Compound  Symmetry  Case  Method  Remark  Isotropic ¹⁷⁷Hf hyperfine coupling a [MHz]  Axial ¹⁷⁷Hf hyperfine coupling b (A∥ = a + 2b) [MHz]
HfO2  Pca21  Mg on Hf's site next to Ti on Hf's site, charge -1, spin 1/2, about C1 symmetry, nucleus: Hf with 7 O at 2.02 to 2.25 Å, 2.25 Å from the atom with the most spin  DD-PBE0 on HSE06 geometries  this charge is never the stable one; the electron may be partly the host's own; the isotropic part lacks core polarization  -15.0  0.29